Calculated properties

DFT (r2SCAN) predicts that BaMg2In2 in P4/mmm has a ⟨q$_{Bader}$⟩(Ba) of 1.22 e, a ⟨q$_{Bader}$⟩(Mg) of 1.21 e and a ⟨q$_{Bader}$⟩(In) of -1.82 e.
DFT (r2SCAN) gives tetragonal Cs$_{2}$KGa$_{9}$ in I$\bar{4}$m2, #119 a ⟨q$_{Bader}$⟩(Cs) of 0.66 e, a ⟨q$_{Bader}$⟩(K) of 0.77 e and a ⟨q$_{Bader}$⟩(Ga) of -0.23 e.
DFT (r2SCAN) gives NaCd2ZnF8 in Cmmm a ⟨q$_{Bader}$⟩(Na) of 0.91 e, a ⟨q$_{Bader}$⟩(Cd) of 1.55 e, a ⟨q$_{Bader}$⟩(Zn) of 1.70 e and a ⟨q$_{Bader}$⟩(F) of -0.71 e.
DFT (r2SCAN) gives NaSr3OsO6 in R-3c a ⟨q$_{Bader}$⟩(Na) of 0.86 e, a ⟨q$_{Bader}$⟩(Sr) of 1.59 e, a ⟨q$_{Bader}$⟩(Os) of 2.21 e and a ⟨q$_{Bader}$⟩(O) of -1.31 e.
DFT (r2SCAN) predicts that tetragonal Zr$_{2}$WRu$_{5}$B$_{2}$ in P4/mbm, #127 has a ⟨q$_{Bader}$⟩(Zr) of 1.72 e, a ⟨q$_{Bader}$⟩(W) of 0.70 e, a ⟨q$_{Bader}$⟩(Ru) of -0.67 e and a ⟨q$_{Bader}$⟩(B) of -0.38 e.
DFT (r2SCAN) gives orthorhombic LiMo$_{2}$O$_{5}$(AsO$_{4}$) in Pmmn, #59 a ⟨q$_{Bader}$⟩(Li) of 0.92 e, a ⟨q$_{Bader}$⟩(Mo) of 2.81 e, a ⟨q$_{Bader}$⟩(As) of 2.91 e and a ⟨q$_{Bader}$⟩(O) of -1.05 e.
r2SCAN+rVV10 gives rhombohedral CrMo$_{2}$Te$_{4}$Se$_{2}$ in R3m, #160 a ⟨q$_{Bader}$⟩(Cr) of 1.17 e, a ⟨q$_{Bader}$⟩(Mo) of 0.66 e, a ⟨q$_{Bader}$⟩(Te) of -0.30 e and a ⟨q$_{Bader}$⟩(Se) of -0.63 e.
r2SCAN+rVV10 predicts that triclinic C$_{3}$H$_{7}$FeN$_{2}$O$_{2}$S in P$\bar{1}$, #2 has a ⟨q$_{Bader}$⟩(Fe) of 1.01 e, a ⟨q$_{Bader}$⟩(C) of -0.01 e, a ⟨q$_{Bader}$⟩(O) of -0.44 e, a ⟨q$_{Bader}$⟩(N) of 0.03 e, a ⟨q$_{Bader}$⟩(H) of 0.02 e and a ⟨q$_{Bader}$⟩(S) of -0.32 e.
r2SCAN+U gives GaMoO4 in I41md a ⟨q$_{Bader}$⟩(Ga) of 2.05 e, a ⟨q$_{Bader}$⟩(Mo) of 2.67 e and a ⟨q$_{Bader}$⟩(O) of -1.18 e.
DFT (r2SCAN) gives rhombohedral Cu$_{2}$Ti$_{3}$P$_{6}$TeO$_{24}$ in R3, #146 a ⟨q$_{Bader}$⟩(Cu) of 0.90 e, a ⟨q$_{Bader}$⟩(Ti) of 2.45 e, a ⟨q$_{Bader}$⟩(P) of 3.90 e, a ⟨q$_{Bader}$⟩(Te) of 2.63 e and a ⟨q$_{Bader}$⟩(O) of -1.47 e.
DFT (r2SCAN) gives Cu3Ag in C2/c a ⟨q$_{Bader}$⟩(Cu) of 0.04 e and a ⟨q$_{Bader}$⟩(Ag) of -0.13 e.
DFT (r2SCAN) predicts that Zr4InC2Bi in P-6m2 has a ⟨q$_{Bader}$⟩(Zr) of 1.59 e, a ⟨q$_{Bader}$⟩(In) of -0.96 e, a ⟨q$_{Bader}$⟩(C) of -2.24 e and a ⟨q$_{Bader}$⟩(Bi) of -0.92 e.
DFT (r2SCAN) gives hexagonal Lu$_{5}$Ni$_{19}$B$_{6}$ in P6/mmm, #191 a ⟨q$_{Bader}$⟩(Lu) of 1.67 e, a ⟨q$_{Bader}$⟩(Ni) of -0.33 e and a ⟨q$_{Bader}$⟩(B) of -0.35 e.
DFT (r2SCAN) gives trigonal Ba$_{3}$Sr$_{2}$In$_{4}$ in P$\bar{3}$m1, #164 a ⟨q$_{Bader}$⟩(Ba) of 1.00 e, a ⟨q$_{Bader}$⟩(Sr) of 1.24 e and a ⟨q$_{Bader}$⟩(In) of -1.37 e.
DFT (r2SCAN) gives Zr6ZnBi in Pm-3 a ⟨q$_{Bader}$⟩(Zr) of 0.49 e, a ⟨q$_{Bader}$⟩(Zn) of -1.37 e and a ⟨q$_{Bader}$⟩(Bi) of -1.55 e.
r2SCAN+rVV10 predicts that monoclinic C$_{2}$H$_{4}$F$_{2}$O$_{6}$Pb$_{2}$S$_{2}$ in C2/c, #15 has a ⟨q$_{Bader}$⟩(Pb) of 1.60 e, a ⟨q$_{Bader}$⟩(H) of 0.10 e, a ⟨q$_{Bader}$⟩(C) of -0.14 e, a ⟨q$_{Bader}$⟩(O) of -1.40 e, a ⟨q$_{Bader}$⟩(S) of 3.35 e and a ⟨q$_{Bader}$⟩(F) of -0.80 e.